Computed values

ScTaO3S (C2/m) by r2SCAN+rVV10 → crystal density 6.35 g/cm^3, cohesive energy (E_coh) 7.00 eV atom⁻¹